Calculated properties

When a pair made of a substitutional Zr impurity at the Hf site and the O self-interstitial in o-HfO2 (No. 29) (charge +1, spin 1/2, about C1 symmetry, nucleus: O with 1 O at 1.31 Å, 1 Hf at 2.14 Å and 1 Zr at 2.20 Å, part of the defect and with the most spin) is calculated with PBEsol on HSE06 geometries (remark: this charge is never the stable one; the electron may be partly the host's own; the sign means little, as η is near 1), the nuclear quadrupole coupling constant of ¹⁷O is -13.0 MHz.

We ran r2SCAN+rVV10 on the reaction O-H* + TiCp(NMe2)3 → O-Ti(C5H5)(NMe2)2* + HNMe2 (first ligand exchange) on (101) face of α-cristobalite (SiO2) bearing 4.9 single silanols (≡Si–OH) per square nanometre (A_cell = 1.63 nm²) (remark: this method missed its lab check on barriers; a barrierless path may exist; a higher saddle may lie on the way; the saddle covers only a later part of the step; the saddle covers only part of the step) and found that its reverse barrier height measured from the adsorbed product state is 0.26 eV.